First-principles data

interface of GaAs with In0.5Al0.125Ga0.375As0.5P0.5 (substrate: GaAs(001)); HSE06+SOC; electron barrier from the first layer into the second: -0.0157 eV; hole barrier from the first layer into the second: 0.176 eV; computed first layer's gap: 1.30 eV; computed second layer's gap: 1.46 eV
interface of Al0.5Ga0.5As0.25Sb0.75 with AlAsSb (Sb content 93.75%) (substrate: GaSb(001)); HSE06+SOC; electron barrier from the first layer into the second: 0.229 eV; hole barrier from the first layer into the second: 0.196 eV; computed first layer's gap: 1.08 eV; computed second layer's gap: 1.50 eV
In0.9375Al0.0625As0.875Sb0.125/In0.3125Al0.375Ga0.3125As0.3125Sb0.6875 on GaSb(001); HSE06+SOC; electron barrier from the first layer into the second: 0.798 eV; hole barrier from the first layer into the second: -0.203 eV; computed first layer's gap: 0.250 eV; computed second layer's gap: 0.845 eV
interface of AlGaAs (Al content 62.5%) with GaAs (substrate: GaAs(001)); HSE06+SOC; electron barrier from the first layer into the second: -0.289 eV; hole barrier from the first layer into the second: -0.361 eV; computed first layer's gap: 1.95 eV; computed second layer's gap: 1.30 eV
interface of InGaAs (In content 37.5%) with InAsP (P content 81.25%) (substrate: InP(001)); HSE06+SOC; electron barrier from the first layer into the second: 0.209 eV; hole barrier from the first layer into the second: 0.356 eV; computed first layer's gap: 0.602 eV; computed second layer's gap: 1.17 eV
AlP/In0.25Al0.75P on AlP(001); HSE06+SOC; electron barrier from the first layer into the second: 0.0852 eV; hole barrier from the first layer into the second: -0.270 eV; computed first layer's gap: 2.25 eV; computed second layer's gap: 2.06 eV
interface of SiGe (Ge content 96.875%) with Ge (substrate: Ge(001)); HSE06+SOC; electron barrier from the first layer into the second: 0.00379 eV; hole barrier from the first layer into the second: -0.0208 eV; computed first layer's gap: 0.733 eV; computed second layer's gap: 0.716 eV
interface of β-(Al0.125Ga0.875)2O3 with β-Ga2O3 (substrate: β-Al0.75Ga1.25O3(001)); a dielectric-dependent hybrid+SOC; electron barrier from the first layer into the second: -0.193 eV; computed first layer's gap: 5.41 eV; computed second layer's gap: 5.21 eV
In0.3125Al0.6875As0.6875Sb0.3125/InP0.8125Sb0.1875 on InP(110); HSE06+SOC; electron barrier from the first layer into the second: -0.610 eV; hole barrier from the first layer into the second: 0.0136 eV; computed first layer's gap: 1.46 eV; computed second layer's gap: 0.860 eV
In0.0625Ga0.9375Sb/In0.125Ga0.875Sb on GaSb(001); HSE06+SOC; electron barrier from the first layer into the second: -0.0197 eV; hole barrier from the first layer into the second: -0.0267 eV; computed first layer's gap: 0.499 eV; computed second layer's gap: 0.453 eV
interface of Al0.9375Ga0.0625As0.625Sb0.375 with AlGaSb (Al content 93.75%) (substrate: In0.6875Ga0.3125As(001)); HSE06+SOC; electron barrier from the first layer into the second: 0.178 eV; hole barrier from the first layer into the second: -0.493 eV; computed first layer's gap: 1.48 eV; computed second layer's gap: 1.16 eV
interface of InGaAs (In content 68.75%) with InAlAs (In content 68.75%) (substrate: In0.6875Ga0.3125As(001)); HSE06+SOC; electron barrier from the first layer into the second: 0.377 eV; hole barrier from the first layer into the second: 0.147 eV; computed first layer's gap: 0.457 eV; computed second layer's gap: 0.982 eV